1. orthorhombic GaAl4P2Sb3 (space group Imm2, #44): HSE computed largest eigenvalue gap in the neighborhood of the Fermi level 1.376 eV, computed highest occupied to lowest unoccupied eigenvalue gap 1.376 eV